hydroxylated monoclinic HfO2(001), with 7.6 bridging OH per nm², reaction O-Zr(C5H5)(NMe2)2* + H2O → O-Zr(C5H5)(NMe2)(OH)* + HNMe2 (co-reactant's ligand exchange; following O-H* + ZrCp(NMe2)3 → O-Zr(C5H5)(NMe2)2* + HNMe2; the grafted Zr is bonded to two O and one OH of the surface), 1.06 nm² cell
functional: rev-vdW-DF2//r2SCAN+rVV10
remark: r2SCAN+rVV10 missed its lab check on barriers; a higher saddle may lie on the way; the barrier may be largely the molecule's release from another site; the path ends above the lowest product, and the step's own rise may be far lower
overall barrier (largest rise from any state to a later one, desorption included): 0.82 eV

amorphous indium gallium zinc oxide with an atomic ratio of In:Ga:Zn = 2:3:1, Ga atom (bonded to 4 O at 1.83 to 1.86 Å) (the highest in coupling of 3 such), defect-free, quenched sample 7
functional: LAK on r2SCAN geometries
remark: such values missed their lab check; a learned potential made the glass; the sign means little, as η is near 1
quadrupole coupling C_Q of ⁷¹Ga: 15.2 MHz

clean bixbyite Y2O3(111) with 0.5 O/nm² exchanged for S, reaction O(surface) + H2S(g) → S(surface) + H2O(g), 1.94 nm² cell
functional: rev-vdW-DF2//r2SCAN+rVV10
remark: not checked against measurements
mean reaction energy (from zero up to this coverage): -0.20 eV

Ti–N bond breaking by acid (H3O⁺) hydrolysis at an oxidized titanium nitride surface in water (cluster model: Ti(OH)3-NHTi(OH)3), 3 further explicit waters, etchant at 1 mol/L, hydrolysis
functional: r2SCAN-D4/SMD//B3LYP-D4
remark: this method missed its lab check; includes the metal's uptake of water; the metal may hold too few waters; forms with a further bridge, which can be much lower, were left out
Gibbs energy of the reactant complex relative to the separated reactants (25 °C): -42.6 kJ/mol
Gibbs energy of the product complex relative to the separated reactants (25 °C): -103.9 kJ/mol

SiHCl3* → SiHCl2* + Cl* on F-precovered, Si-terminated NbSi2(10-12) (11.7 F/nm²), 1.53 nm² cell
functional: harmonic transition-state theory on rev-vdW-DF2
remark: this method missed its lab check on clean surfaces' barriers; the surface itself rearranges; the layer rearranges into a lower form than its reference; the layer has a lower arrangement that the search missed; the barrier may be too high, as the path starts above the reactants' lowest state; counts from the reactant's rearranged layer; the top may be too high, as its layer is in a higher form than the reactant's; may include a further rebuilding of the surface
log10 of the forward rate constant in s⁻¹ (200 °C): -4.5
log10 of the forward rate constant in s⁻¹ (300 °C): -1.6
log10 of the forward rate constant in s⁻¹ (400 °C): 0.4

CH3OH(a) → CH3O(a) + H(a) on the Ru(10-15) surface with a preadsorbed oxygen density of 8.9 atoms/nm², 1.35 nm² cell
functional: r2SCAN+rVV10//rev-vdW-DF2
remark: the same calculation in rev-vdW-DF2 missed its lab check on clean surfaces' barriers; the layer rearranges into a higher form than its reference, and a lower one may exist; the search may have missed a lower arrangement of the layer
activation barrier from the adsorbed reactant: 1.63 eV
reverse activation barrier from the separately adsorbed products: 1.33 eV
energy of the transition state less that on the clean surface, both relative to the gas: 1.07 eV

amorphous InZnO_x (In/Zn = 5/1), 12 Zn atoms, defect-free, quenched sample 6
functional: r2SCAN
remark: not checked against measurements; a learned potential made the glass
mean initial-state Zn 1s binding-energy shift (of the 10 bonded to 4 O, relative to the mean of all): -0.02 eV

Rh(acac)3* → Rh(CH3C(O)CHC(CH2)O)(acac)2* + H* on B-modified Rh(211) (B coverage 11.2 nm⁻²), 1.78 nm² cell, acac: acetylacetonate
functional: RPBE//rev-vdW-DF2
energy of the transition state relative to the gas-phase reactant: 1.64 eV
energy of the transition state less that on the clean surface, both relative to the gas: 0.30 eV

initially bare ZrN(100), after adsorbing 14.3 F per nm², removal of one surface atom as NF3(g), 0.84 nm² cell
functional: r2SCAN+rVV10
remark: not checked against measurements; a rebuilt layer, which a real surface needn't reach; an upper bound; the slab may be too thin
removal energy (at the easiest site found, with any ligands taken from the surface): 13.35 eV

melt-quenched amorphous InGaZnO4 (quench rate 3 K/ps), Ga atom (bonded to 4 O; 3.65 Å from the defect) at an O vacancy (charge +2; the missing O was bonded to 2 In and 1 Ga; nearest metals Ga at 2.3 Å, In at 2.5 Å, Zn at 2.6 Å, In at 2.9 Å and Zn at 3.2 Å)
functional: HSE06 on r2SCAN geometries
remark: such values missed their lab check; a learned potential made the glass; includes a lasting rearrangement of the glass
quadrupole coupling C_Q of ⁷¹Ga: 13.5 MHz

bare Mo(110), N atom (bonded to 3 C and Al) of intact adsorbed AlH3(NMe3), coverage 0.89 per nm²
functional: PBEsol ΔSCF on r2SCAN+rVV10 geometries
remark: its lab check passed, but had no case like this; at best metastable, as a reacted form is lower; the hole is probably overscreened in this small cell
core-level N 1s binding energy (from the Fermi level, calibrated to one measured line): 402.13 eV

silicon dangling bond back-bonded to three N atoms with an F atom added, near the interface of Si3N4 on the polar faces of GaN, 1.0 Å into the amorphous Si3N4 from interface 2, the N face, (000-1), of GaN against Si3N4
functional: HSE06
remark: one site in one model
net spin moment (charge state 0): 0.00 μB
length of the F atom's shortest bond, to Si (charge state 0): 1.606 Å
intrinsic atomic orbital (IAO) charge of the F atom (charge state 0): -0.54 e

intermediate minimum on the potential energy surface for the gas-phase ligand exchange WO2Cl2 + BBr3 → WO2BrCl + BBr2Cl, singlet, with both the old and the new bonds
functional: PBE0-D3(BJ)//ωB97X-D3(BJ)
remark: not checked against measurements
enthalpy at 298 K relative to the separated reactants: 19.3 kJ/mol

adsorbed CH3C(CH)CH2 on the Al/Cu-terminated (001) facet of the η2 phase of CuAl (lattice parameters a > c > b)
functional: rev-vdW-DF2
net Bader charge on the adsorbate: -1.46 e
work function change on adsorption (one adsorbate per 1.23 nm²): -0.20 eV
highest harmonic wavenumber of the adsorbate: 3020 cm-1

hydroxylated anatase TiO2(001) surface (4.7 terminal OH/nm²), O atom (bonded to H and C, and to Ti of the surface) of intact adsorbed EtOH, coverage 0.78 per nm²
functional: r2SCAN on r2SCAN+rVV10 geometries
remark: the real surface's full reconstruction is left out
Bader charge of O (ground state): -1.25 e
Bader charge of O (with the core hole, counting its charge): -0.79 e
adsorbate's gain of Bader electrons with the core hole (which overstates the charge transfer): 0.16

CoSi (P213), B20 structure, in tension along [100], other stresses relaxed
functional: r2SCAN
volume change (at 15% tensile strain): 7.8 %
volume change (at 17.5% tensile strain): 9.2 %
volume change (at 20% tensile strain): 10.6 %
volume change (at 22.5% tensile strain): 12.0 %
volume change (at 25% tensile strain): 13.3 %
volume change (at 27.5% tensile strain): 14.6 %

2H-MoS2 (P63/mmc) containing 2.3×10²¹ cm⁻³ substitutional I_S defects (6.25% of S sites), bulk layered crystal, periodic array of neutral dopants, at the undoped r2SCAN+rVV10 lattice, no spin-orbit coupling
functional: LAK on r2SCAN+rVV10 geometries
remark: the same calculation in HSE06 missed its lab check
computed change in the band gap (undoped host with as many electrons in jellium): -0.004 eV
optical effective mass (undoped host with as many electrons in jellium): 0.832 m_e
unscreened plasma energy (undoped host with as many electrons in jellium): 1.95 eV

alpha-aluminum oxide, substitutional Pd impurity at the Al site, charge -2, spin 1/2, about C1 symmetry, nucleus: Pd with 6 O at 2.07 to 2.43 Å, part of the defect and with the most spin
functional: PBEsol on HSE06 geometries
net spin on the atom (in its Voronoi cell): 0.718 electrons

zinc-blende gallium phosphide (F-43m, no. 216), substitutional F impurity at the P site
functional: DD-RSH-CAM
remark: a charge may not be stable
transition level above valence band (0/-2): 2.03 eV
transition level below conduction band (0/-2): 0.29 eV

single-layer NbOI2-type TaOBrI in which Br and I occupy alternate bridge sites and each short metal pair straddles a bridging Br, relaxed from a polar start
functional: LDA
remark: not checked against measurements; it has no polar well
valence band maximum relative to the vacuum above: -5.446 eV
conduction band minimum relative to the vacuum above: -4.661 eV

amorphous GeO2, one Ar atom, at one cell's lowest site, centred 3.25 Å from the nearest atom of the undisturbed glass, closest contact Ar to O 3.29 Å
functional: rev-vdW-DF2 on r2SCAN+rVV10 geometries
remark: not checked against measurements; a learned potential made the glass
solution energy (from the free gas, negative if bound): -0.25 eV

hexagonal La2O3 (P-3m1), N on O's site next to a vacancy of La, charge -3, spin 1/2, on the O site with 6 La at a mean 2.73 Å, about C1 symmetry, nucleus: O with 4 La at 2.36 to 2.44 Å, 4.72 Å from the atom with the most spin
functional: r2SCAN on HSE06 geometries
quadrupole coupling eQVzz/h of ¹⁷O: -0.28 MHz
net spin on the atom (in its Voronoi cell): 0.024 electrons

silicon carbodiimide nitride (Aea2, no. 41), substitutional Ca impurity at the C site
functional: HSE06
remark: this charge state isn't settled
distance from the Ca atom to its nearest neighbour, N (charge +2): 2.46 Å
displacement of the Ca atom from the lattice site (charge +2): 2.21 Å
distance from the Ca atom to its nearest neighbour, N (charge +1): 2.22 Å
displacement of the Ca atom from the lattice site (charge +1): 2.45 Å
distance from the Ca atom to its nearest neighbour, N (charge 0): 2.21 Å
displacement of the Ca atom from the lattice site (charge 0): 2.15 Å

Co substituting for Al at the coincidence interface of Al-terminated θ-CuAl2(001) with two sheets of graphene, one solute atom per 1.08 nm², matched at 3:20 surface cells, rotated by 15°, graphene strained by 3.5% and -0.4%
functional: r2SCAN+rVV10
remark: not checked against measurements; an idealized interface, with no sites tried inside the graphene
free-surface segregation energy from a substitutional site in bulk CuAl2 (negative if bound) (solute on the CuAl2 fracture surface): -0.22 eV